Simulation summary

According to r²SCAN+rVV10//rev-vdW-DF2, the decomposition of surface-bound CH$_3$CH(CH$_3$)OH to surface-bound CH$_3$CH(CH$_3$)O and H on Ir(111) with 2.9 coadsorbed PF$_3$ per nm² (slab area 1.03 × 10⁻¹⁴ cm² per cell) (remark: the same calculation in rev-vdW-DF2 missed its lab check on clean surfaces' barriers) has a forward activation barrier from the adsorbed reactant of 0.78 eV and a transition-state energy relative to that on the clean surface, both referenced to the gas phase of -0.01 eV.
At the optB88-vdW//rev-vdW-DF2 level, HI* → H* + I* on CH$_3$-precovered Ru(0001) (6.9 CH$_3$/nm²) (slab area 1.02 × 10⁻¹⁴ cm² per cell) (remark: the same calculation in rev-vdW-DF2 missed its lab check on clean surfaces' barriers; the saddle has no imaginary mode on a rigid slab; the saddle is mainly another motion than the bond's breaking) shows a forward activation barrier from the adsorbed reactant of 0.16 eV and a reverse E$_a$ relative to isolated adsorbed products of 2.27 eV.
According to optB88-vdW//rev-vdW-DF2, the reaction CH2CCHCHCHCCH* → CHCCHCHCHCCH* + H* on Rh(100) (remark: the same calculation in rev-vdW-DF2 missed its lab check) has a forward activation barrier from the adsorbed reactant of 0.29 eV and an E$_{TS}$ − E(gas-phase reactant) of -5.93 eV.